{"compound": "NiMoSrP2(100) surface", "space_group": "I-4m2", "system": "thickness t = 3.9 Å", "method": "HSE06", "remark": "doubtful", "calculated band gap [eV]": 0.5}
{"compound": "Au4Ag5In", "system": "(100) film, about 7 Å thick (on the ordered crystal's own axes), with Cu for the outermost Ag", "method": "LDA", "calculated band gap [eV]": 0.0}
{"compound": "FeRuP4(110) surface", "space_group": "P2/m", "system": "thickness t = 12.2 Å", "method": "HSE06", "calculated band gap [eV]": 0.2}
{"compound": "InWO4", "space_group": "C2/m", "method": "LDA", "calculated band gap [eV]": 0.6}